First-principles data

Cs4InSbBr12 (space group P4/mmm) by r2SCAN+rVV10 => E above hull 0.0 meV per atom, cohesive energy (E_coh) 2.85 eV/atom, ρ_calc 4.61 g/cm^3, formation energy per atom including spin-orbit coupling -1.386 eV/atom
ZrIrSn (space group P-62c) by r²SCAN => 5p orbital population per Sn atom (occupied states) 2.9, mean energy of the filled tin 5p states measured from the Fermi level -3.70 eV
TiNb3V8 (space group P3m1) by r²SCAN => EFG tensor eigenvalue Vzz for Ti 0.80 ×10²¹ V/m², asymmetry parameter η of the Ti EFG tensor 0.00, magnitude of the Ti quadrupole coupling constant 4.79 MHz, maximum titanium nuclear quadrupole resonance (NQR) frequency 1.03 MHz
Cs2SnBr2Cl2 (space group I4/mmm) by HSE => calculated VBM–CBM gap 2.0 eV